Task: estimate the r²SCAN+D3(BJ)+SOC result for a neutral Sn-site vacancy (V_{Sn}) in La₄SnSbSe₂ (P2/m, #10) (32-atom supercell, elemental reference states) (remark: doubtful: it includes the strain energy of another functional's geometry).
Answer: formation energy 2.90 eV

Task: estimate the AM05 result for a neutral Nb-on-W antisite (Nb_{W}) (next to 4 Nb and 4 W) in intermetallic NbW₃ (Fm3̄m, #225) (W-rich limit, 32-atom supercell) (remark: doubtful: it includes the strain energy of another functional's geometry).
Answer: formation energy 0.20 eV

Q: What does mBEEF give for a neutral Zn-site vacancy (V_{Zn}) in strontium zinc fluoride SrZn₂F₆ (P3̄1m, #162) (27-atom supercell, elemental reference states) (remark: doubtful: it includes the strain energy of another functional's geometry)?
A: The formation energy is 8.70 eV.

Q: What does HSE06 give for a neutral Si vacancy (14-fold site) in HfMoSi4 (P4/mmm) (24-atom cell, from the pure elements) (remark: doubtful: it includes the strain energy of another functional's geometry)?
A: The formation energy is 2.87 eV.

Q: What does PET-OMat-S (machine-learned potential) give for a neutral Mn vacancy (site 2 of 2) in Mn4CuAl5 (P4/mmm) (40-atom cell, from the pure elements)?
A: The formation energy is 1.32 eV.

Task: estimate the PBEsol result for a neutral Ca vacancy in Ca2Zn4Ga3Si (P-4m2) (30-atom cell, from the pure elements).
Answer: formation energy 3.24 eV

Q: What does r2SCAN give for a neutral Nb-site vacancy (V_{Nb}) in lithium scandium niobium oxide LiSc₂NbO₆ (R3, #146) (40-atom supercell, elemental reference states)?
A: The formation energy is 16.99 eV.

Q: What does PBEsol give for neutral interstitial Hf (Hfᵢ) in Hf₃AlCN (P3̄m1, #164) (48-atom supercell, elemental reference states)?
A: The formation energy is 2.04 eV.

Task: estimate the HSE06 result for a neutral Au-site vacancy (V_{Au}) in barium gold silicide BaAu₃Si (R3, #146) (35-atom supercell, elemental reference states) (remark: doubtful: it includes the strain energy of another functional's geometry).
Answer: formation energy 0.27 eV

Q: What does r2SCAN give for a neutral Cu-site vacancy (V_{Cu}) (10-fold site) in barium copper bismuth oxide Ba₂Cu₃BiO₆ (P4/mmm, #123) (48-atom supercell, elemental reference states)?
A: The formation energy is 1.94 eV.

Task: estimate the PBEsol result for neutral H at an interstitial site (Hᵢ) in hafnium rhodium carbide Hf₂Rh₆C (Fm3̄m, #225) (36-atom supercell, elemental reference states).
Answer: formation energy 0.18 eV

Q: What does r2SCAN give for a neutral Pb-site vacancy (V_{Pb}) in Pb₂Ti₄O₉F₂ (C2/m, #12) (34-atom supercell, elemental reference states)?
A: The formation energy is 5.25 eV.

Q: What does MACE-MPA-0 (machine-learned potential) give for neutral interstitial S (Sᵢ) in rubidium cobalt nickel sulfide Rb₂CoNi₂S₄ (Fmmm, #69) (36-atom supercell, elemental reference states)?
A: The formation energy is 0.74 eV.

Q: What does PBEsol give for a neutral Cl-on-Br antisite (Cl_{Br}) in RbTlClBr (P4/mmm, #123) (32-atom supercell, elemental reference states)?
A: The formation energy is -0.28 eV.

Q: What does HSE06 give for a neutral Nb vacancy in NbMo2RuN4 (P3m1) (32-atom cell, from the pure elements) (remark: doubtful: it includes the strain energy of another functional's geometry)?
A: The formation energy is 3.37 eV.

Q: What does PBEsol give for a neutral Sr-site vacancy (V_{Sr}) in a sheet of strontium calcium iodide Sr₂CaI₆ (45-atom supercell, elemental reference states)?
A: The formation energy is 7.24 eV.